Calculated properties

DFT-PBEsol predicts that PbCaHf2O6 (space group No. 123) has a ΔEf of -2.94 eV atom⁻¹.
DFT-PBE gives LaHfNO2 (space group No. 51) a ΔEf of -2.69 eV atom⁻¹.
TPSS predicts that HfWO5 (space group No. 31) (remark: doubtful: it includes the strain energy of another functional's geometry) has a ΔEf of -2.59 eV atom⁻¹.
DFT-PBEsol gives HfTi3Si3Ge (space group No. 6) a ΔEf of -0.80 eV atom⁻¹.
DFT-PBEsol gives Au3In2Sn (space group No. 12) a ΔEf of -0.10 eV atom⁻¹.
SCAN predicts that TiSiO4 (space group No. 26) (remark: doubtful: it includes the strain energy of another functional's geometry) has a ΔEf of -3.15 eV atom⁻¹.
PBE+U gives Mg4GdZn8 (space group No. 12) a ΔEf of -0.13 eV atom⁻¹.
DFT-PBE predicts that IrPtSi2 (space group No. 25) has a ΔEf of -0.56 eV atom⁻¹.
MACE-MPA-0 (machine-learned potential) gives CdHgSeTe (space group No. 156) a ΔEf of -0.37 eV atom⁻¹.
vdW-DF-cx predicts that NbWO5 (space group No. 107) has a ΔEf of -2.34 eV atom⁻¹.
DFT-PBEsol predicts that antiperovskite Co3InN (ferromagnetic order) has a ΔEf of -0.16 eV atom⁻¹.
DFT (LDA) predicts that Ge2Y2Te5 (space group No. 164) (remark: doubtful: it includes the strain energy of another functional's geometry) has a ΔEf of -0.76 eV atom⁻¹.
PET-OMat-S (machine-learned potential) gives YInN2 (space group No. 166) a ΔEf of -0.77 eV atom⁻¹.
SevenNet-0 (machine-learned potential) predicts that GeSSe (space group Pc) (remark: doubtful: it relaxed to a cell whose proportions differ from the given one's by over 8%) has a ΔEf of -0.30 eV atom⁻¹.
rev-vdW-DF2 gives NbSeS (space group No. 187) a ΔEf of -1.04 eV atom⁻¹.
DFT-PBE gives SnTiO4 (space group No. 65) a ΔEf of -2.32 eV atom⁻¹.